DFT results

1. Mg3Ga2S6 in R3, temperature: 600: Boltzmann equation in r2SCAN lattice thermal conductivity (κxx + κyy + κzz)/3 at 600 K (r2SCAN, BTE) 2.95 W/(m·K), r2SCAN BTE phonon thermal conductivity κph in the direction of poorest heat conduction at 600 K 2.95 W/(m·K), max-to-min anisotropy ratio of the phonon thermal conductivity at 600 K from r²SCAN BTE calculations 1.00, mean fractional phonon linewidth at T = 600 K from r²SCAN Boltzmann transport calculations 3.20 %, proportion of κL due to wave-like phonon tunnelling at 600 K (Boltzmann equation, r2SCAN) 8.53 %
2. HfMoO4 in C2/m, temperature: 600: Boltzmann equation in r2SCAN (remark: without scattering by electrons) lattice thermal conductivity (κxx + κyy + κzz)/3 at 600 K (r2SCAN, BTE) 3.44 W/(m·K), r2SCAN BTE phonon thermal conductivity κph in the direction of poorest heat conduction at 600 K 2.31 W/(m·K), max-to-min anisotropy ratio of the phonon thermal conductivity at 600 K from r²SCAN BTE calculations 1.91